DFT results

formula & theory & remark & segregation energy from the same defect in bulk RuAl (negative if bound) [eV] \\
\hline
diffusion of the substitutional Zn–V_Ru complex along the [1-10]-axis Σ3 (111) symmetric tilt grain boundary of RuAl (CsCl type) & RPBE & not checked against measurements & -0.99 \\